Li3Mn2(CO3)3F (Cc) was studied in r2SCAN+U, where its energy of the lowest non-altermagnetic order relative to the lowest altermagnetic order equals -0.4 meV per magnetic atom.
Within r²SCAN, the (20-21) facet of intermetallic Mn3Al (P63/mmc) is found to have a specific surface energy of 1.65 J/m².
the bismuth gallium zirconium oxide BiGaZrO5 (P21/c) was studied in r2SCAN+rVV10, where its cell volume per atom equals 12.8 Å³ per atom.
Within r²SCAN, the lithium copper beryllium sulfide Li3CuBeS3 (Cm) is found to have a mass density of 2.56 g/cm^3, an energy above the convex hull of competing phases of 84 meV per atom and a cohesive energy E_c of 3.77 eV/atom.
Within r²SCAN, BaSO4 (P42/mcm) is found to have a net magnetic moment μ of 0.00 μB per atom.
Within r²SCAN, intermetallic NdHfAl2 (P63/mmc) is found to have a cell volume per atom of 21.9 Å³ per atom.
intermetallic Ti6CuGa (F4132) was studied in r²SCAN (remark: the magnetic order is undecided), where its highest magnetic moment on any atom equals 0.06 μB, its magnetization equals 0.05 T, its abs(P(E_F)) equals 20 % and its energy advantage of parallel spin alignment over the best alternative arrangement equals 1 meV per magnetic atom.
Within r²SCAN, Ba2CuTaTe5 (Pm) is found to have a formation enthalpy of -1.03 eV/atom.